Simulation summary

FeCo2Ni in I-4m2, tetragonal / r2SCAN meta-GGA / resistivity times mean free path along worst axis: 8.76 ×10⁻¹⁶ Ω m² / spin polarisation of current: 53 %
ZrRu6P4 in P-6m2, hexagonal / r2SCAN meta-GGA / energy of formation: -0.78 eV per atom
K2NaCrO4 in I-4, tetragonal / r2SCAN+U / mean electron mass: 11.00 electron masses
Ni9Ge2S2 in I-4m2, tetragonal / r2SCAN meta-GGA / width of hyperbolic range: 0.00 eV / mean interband ε2 from 800 to 2500 nm: 50
AgSO3F in P21 / r2SCAN meta-GGA / mean Bader basin volume (Ag): 19.9 Å³ / mean Bader basin volume (S): 3.7 Å³ / mean Bader basin volume (O): 15.2 Å³ / mean Bader basin volume (F): 14.2 Å³
ScPdZnGa in F-43m, cubic / r2SCAN meta-GGA / colour CIELAB (L*): 75 / colour CIELAB (a*): 5 / colour CIELAB (b*): 14 / colour CIELAB (C*): 15
RbSr2LaBr8 in P2/m, monoclinic / r2SCAN+rVV10 / electron density of states mass: 37 m_e / effective density of conduction states at 300 K: 5.5e+21 per cm³ / distance to the next conduction band: 0.03 eV / hole mass: 5.8 m_e / hole density of states mass: 8.0 m_e / effective density of valence states at 300 K: 5.7e+20 per cm³
Ba2Pb2YCu3O8 in P2221 / r2SCAN meta-GGA / calculated least direct gap slope with log volume: -2.87 eV / log moment slope with log volume: 0.18 / hydrostatic bulk modulus: 90.4 GPa